Simulation summary

Si(001)-(2×1):H surface, apart from the reacting sites, reaction SiH2Cl* + H* → SiH2* + HCl(g) (elimination from an adsorbed fragment; the group's Cl leaves with the other site's H, and its Si atom bonds to that site) at neighbouring atoms of two dimers in one row (Si-SiH2Cl and Si-H), slab model with a 2.36 nm² lateral cell | ωB97M-V//r²SCAN+rVV10 with a CCSD(T) cluster correction (remark: not checked against measurements) | activation energy from the start of the reaction path 3.24 eV | Eb,rev referenced to the adsorbed products 1.25 eV | overall energy barrier including desorption (largest rise from any state to a later one) 3.24 eV
a-Al2O3 (7.2 OH/nm²), reaction O-H* + butanal → O-(butanal·H)*, 1.11 nm² of surface per supercell | ωB97M-V//r²SCAN+rVV10 (remark: r2SCAN+rVV10 missed its lab check on barriers; includes a surface proton's move; one patch of a glass that a learned potential made; other bonds change too; the slab has a lower form) | ETS − EIS, with the adsorbed state as initial state (IS) 1.23 eV
otherwise H-covered Si(001)-2×1, reaction SiH3* + H* → SiH2* + H2(g) (elimination from an adsorbed fragment; the group's H leaves with the other site's H) at the two atoms of one dimer (Ge-SiH3 and Ge-H), 2.36 nm² cell | HSE06-D3(BJ)//r²SCAN+rVV10 (remark: not checked against measurements; a spin crossing wasn't calculated) | barrier height 2.47 eV | overall energy barrier including desorption (largest rise from any state to a later one) 2.47 eV
a-SiO2 (4.1 OH/nm²), reaction Ru(PhEt)(Et-chd) → Ru(PhEt)* + Et-chd (with further changes of bonds; Ru(PhEt)(Et-chd) = (1-ethyl-1,4-cyclohexadiene)(ethylbenzene)ruthenium), 1.45 nm² of surface per supercell | HSE06-D3(BJ)//r²SCAN+rVV10 (remark: r2SCAN+rVV10 missed its lab check on barriers; a higher saddle may lie on the way; a lower path may exist; one patch of a glass that a learned potential made; other bonds change too; the adsorbed and transition states count from slightly different forms of the surface; the products lie above the transition state; the slab has a lower form) | ETS − EIS, with the adsorbed state as initial state (IS) 1.71 eV
Ge(001)-(2×1):Cl surface, apart from the reacting sites, reaction SiH4(g) → SiH3* + H* (dissociative adsorption) at the two atoms of one dimer (bare Ge and bare Ge), slab model with a 2.56 nm² lateral cell | r²SCAN+rVV10 (remark: this method missed its lab check on barriers; the adsorbed state is at another site) | surface reaction barrier from the adsorbed reactant, E_act 0.74 eV | overall activation energy, largest rise from any state to a later one 0.74 eV
bare noncrystalline HfO2, reaction HfCl4 → HfCl3* + Cl*, 1.19 nm² of surface per supercell | r²SCAN+rVV10 (remark: this method missed its lab check on barriers; an unconfirmed saddle; one patch of a glass that a learned potential made; other bonds change too; the adsorbed molecule has a nearly broken bond) | ETS − EIS, with the adsorbed state as initial state (IS) 0.03 eV
clean Ru(0001) surface, reaction C2H5S* → C2H4 + SH* at a full inhibitor layer of ethanethiol (bound by EtSH → C2H5S* + ½ H2; 6.3 per nm²), 1.57 nm² of surface per supercell | r²SCAN+rVV10 (remark: this method missed its lab check on layers' densities and losses; a higher saddle may lie on the way; the path was followed in a higher electronic state; the saddle covers only part of the step) | activation energy Ea 1.66 eV
TiN(111), with a full layer of O in the places of the next N, and H on one O in three, reaction O-H* + MoO2Br2 → O-MoOBr2(OH)*, 0.93 nm² cell | r²SCAN+rVV10 (remark: this method missed its lab check on barriers; crowded by its periodic images; the adsorbed molecule is an ion) | ETS − EIS, with the adsorbed state as initial state (IS) 0.00 eV